* Ba2MnCrO6 (P4/mmm): MACE-MPA-0 (machine-learned potential) (remark: not the ground state) frequency of the lowest Γ-point optical mode (negative values denote imaginary frequencies) -194.5 cm-1
* WN2 (P-6m2), +1% uniaxial strain along [1-100]: GGA-PBEsol frequency of the lowest Γ-point optical mode (negative values denote imaginary frequencies) 557.0 cm-1, relative permittivity εr (electronic contribution, averaged over directions) 13.68, directionally averaged long-wavelength refractive index 3.699
* ordered In0.5Al1.5O3 (R3): GGA-PBEsol frequency of the lowest Γ-point optical mode (negative values denote imaginary frequencies) 175.8 cm-1, relative permittivity εr (electronic contribution, averaged over directions) 3.701, directionally averaged long-wavelength refractive index 1.924, birefringence Δn (ne − no) -0.029
* BiSbSe2Te (R3m): PET-OMat-S+D3(BJ) (machine-learned potential) frequency of the lowest Γ-point optical mode (negative values denote imaginary frequencies) 48.19 cm-1
* ordered Ge0.5Si2.5N4 (R-3m), -1.5% biaxial strain in the (0001) plane: GGA-PBEsol frequency of the lowest Γ-point optical mode (negative values denote imaginary frequencies) 227.0 cm-1, relative permittivity εr (electronic contribution, averaged over directions) 5.467, directionally averaged long-wavelength refractive index 2.338, birefringence Δn (ne − no) 0.052
* Ca3PbF8 (Pm-3m): SevenNet-0 (machine-learned potential) frequency of the lowest Γ-point optical mode (negative values denote imaginary frequencies) 74.66 cm-1
* C11b TaNi2, +0.75% biaxial strain in the (100) plane: GGA-PBE frequency of the lowest Γ-point optical mode (negative values denote imaginary frequencies) 167.2 cm-1
* Sc4PO4Cl (C2/m): SevenNet-l3i5 (machine-learned potential) frequency of the lowest Γ-point optical mode (negative values denote imaginary frequencies) 47.07 cm-1
* ZnVO3 (Cmcm): MACE-MPA-0 (machine-learned potential) frequency of the lowest Γ-point optical mode (negative values denote imaginary frequencies) 76.00 cm-1
* AuAlTeSe (Pmm2): PET-OMat-S+D3(BJ) (machine-learned potential) frequency of the lowest Γ-point optical mode (negative values denote imaginary frequencies) -75.57 cm-1
* ordered AgSe0.5Te0.5 (R-3m): PET-OMat-S (machine-learned potential) frequency of the lowest Γ-point optical mode (negative values denote imaginary frequencies) -28.62 cm-1
* ScVMo2 (P2/m), +3% biaxial strain in the (010) plane, other dimensions held: GGA-PBEsol frequency of the lowest Γ-point optical mode (negative values denote imaginary frequencies) 79.32 cm-1